First-principles data

* Ta2NbBiO10 in #6, fixed Ta2NbVO10 cell: PBE mean NN distance 1.889 Å, ⟨d⟩ from the Bi site to its 5 NNs 2.018 Å
* CdZn3O4 in #156, fixed MgZn3O4 cell: PBEsol mean NN distance 1.944 Å, ⟨d⟩ from the Cd site to its 4 NNs 2.109 Å
* zinc-blende CuCl in #216, +4.5% [110] uniaxial strain, lateral dimensions fixed: PBE mean NN distance 2.379 Å, minimum first-shell coordination distance d_min of Cl 2.379 Å, d_max from Cl to its first coordination shell 2.394 Å
* Pt3PdGe2Si2 in #6, fixed Pt3NiGe2Si2 cell: PBEsol mean NN distance 2.443 Å, ⟨d⟩ from the Pd site to its 10 NNs 2.652 Å